{"formula": "DyGaO3", "sg": "Pnma", "xc": "r2SCAN for the defects, against the other code's G0W0 band edges", "p-type Fermi-level pinning energy relative to the G₀W₀ valence band maximum [eV]": 1.60, "n-type doping limit below the G0W0 CBM [eV]": 1.33}
{"formula": "spinel zinc indate", "xc": "r2SCAN for the defects, against the other code's G0W0 band edges", "p-type Fermi-level pinning energy relative to the G₀W₀ valence band maximum [eV]": 2.43, "n-type doping limit below the G0W0 CBM [eV]": -0.96}
{"formula": "magnesium aluminium oxide spinel", "sg": "Fd-3m", "xc": "r2SCAN for the defects, against the other code's G0W0 band edges", "p-type Fermi-level pinning energy relative to the G₀W₀ valence band maximum [eV]": 3.52, "n-type doping limit below the G0W0 CBM [eV]": 1.62}
{"formula": "gamma-gallium monoselenide", "sg": "R3m", "xc": "r2SCAN+rVV10 for the defects, against the other code's G0W0 band edges", "p-type Fermi-level pinning energy relative to the G₀W₀ valence band maximum [eV]": -0.26, "n-type doping limit below the G0W0 CBM [eV]": -0.28}